Simulation summary

Task: estimate the DFT-PBEsol result for the band of the Si-O stretch of OH bonded to Si (mixed with the motion of the slab's own bonds; the higher in wavenumber of 2 such; one mode per cell) at the reacting site before the step O-H* + Si(nPr)Cl3 → O-Si(nPr)Cl2* + HCl on amorphous SiO₂ surface carrying 4.1 × 10¹⁴ OH/cm² (cell area 1.5 nm²) (remark: one small patch, and a learned potential made the glass).
Answer: average length of the bonds undergoing the stretching vibration 1.629 Å

Task: estimate the rev-vdW-DF2 result for the band of the Mo-O stretch of O bonded to Al and Mo (mixed with the bend of OH bonded to Mo; one mode per cell) at the reacting site after the step O-MoF5* + H2O → O-MoF4(OH)* + HF (earlier: MoF6 binds at O-H and loses F as HF) on hydroxylated α-Al₂O₃(0001) slab bearing 15.3 bridging OH per square nanometer of surface (cell area 1.4 nm²) (remark: the product may have lower forms).
Answer: average length of the bonds undergoing the stretching vibration 1.763 Å